DFT results

DFT (r2SCAN) predicts that LiMgPS4 in I-4 has an abs(CQ) for S of 32.5 MHz and a highest ν_NQR(S) of 16.3 MHz.
DFT (r2SCAN) predicts that CaBiUO2 in I4mm has an abs(CQ) for Bi of 791 MHz, a highest ν_NQR(Bi) of 132 MHz, a Vzz(O) of -1.31 ×10²¹ V/m², an asymmetry parameter of the electric field gradient at O of 0.38, an abs(CQ) for O of 0.810 MHz and a highest ν_NQR(O) of 0.237 MHz.